Th4Ni3Rh (P21/m) | r2SCAN meta-GGA | E_f -0.53 eV per atom
rhombohedral Li2NbO6Os (R-3) | r2SCAN meta-GGA | net spin moment 0.00 μ_B/atom